Formula & Symmetry & Case & Theory & Lowest optical phonon frequency at Γ (imaginary shown as negative) [cm^-1] \\
\hline
Hg$_{3}$Zn$_{3}$S$_{5}$Te & No. 156 & - & Stillinger-Weber (force field) & 29.70 \\
HfNF & No. 216 & - & rSCAN & 256.6 \\
Bi$_{2}$Te$_{2}$Se & - & two-dimensional (2D) nanosheet, in-plane strain: -2%, biaxial & PET-OMat-S+D3(BJ) (machine-learned potential) & 38.04 \\
YbSi & Cmcm & - & DFT-r2SCAN & 84.48 \\
BiTeCl & - & sheet, +1.6% uniaxial strain along a shortest lattice vector, other dimensions held & DFT-PBEsol & 93.83 \\
Cd2SSe & P3m1 & at 1 GPa & PBE+D4 & 28.22 \\
NbNiGe$_{2}$Si$_{2}$ & No. 22 & - & MACE-MPA-0 (machine-learned potential) & -33.48 \\
B3 zinc monoxide & - & +3% biaxial (111) strain at constant perpendicular cell length & DFT (LDA) & 352.2 \\